First-principles data

As measured, Li (Im-3m) has a bulk modulus of 11.6 GPa (isothermal). r2SCAN gives Li (lithium) [Fm-3m, no. 225] a compression modulus of 13 GPa.
PBEsol+D3(BJ) gives Cd₂CaP₂ [P-3m1, no. 164] a harmonic mean of the directional hole effective masses of 0.170 m_e.
PET-OMat-S (machine-learned potential) predicts that Mg₂CaP₂ [P-3m1, no. 164] has an elastic stiffness constant C44 of 43.45 GPa, a VRH Poisson's ratio of 0.211, an isotropic aggregate VP of 6.932 km/s, a transverse sound velocity vt of the polycrystalline aggregate of 4.194 km/s and a Debye temperature from elastic constants of 494.2 K.
PBEsol gives Al₂NbTi [I4/mmm, no. 139] a lowest zone-center optical phonon frequency (negative if imaginary) of 161.8 cm⁻¹, a phonon resistivity ρph perpendicular to c at room temperature of 25.17 uOhm cm, a ρph(300 K) along c of 23.99 uOhm cm, a λ of 0.554 and an electron mean free path (EMFP) at room temperature of 5.266 nm.